DFT results

bare Cu(110), surface Cu atom (bonded to 11 Cu, and to Co of the adsorbate; 1.2 Å below the adsorbate-free surface's top heavy atom) beside the adsorbed product of the step CoCp(CO)2 → Co(C5H5)(CO)* + CO*, coverage 0.93 per nm² by PBEsol ΔSCF on r2SCAN+rVV10 geometries (remark: its lab check passed, but had no case like this; the product may have lower forms) -> core-level Cu 2p3/2 binding energy (from the Fermi level, calibrated to one measured line) 932.70 eV, core-level Cu 2p3/2 binding-energy shift (relative to the substrate's own line) -0.11 eV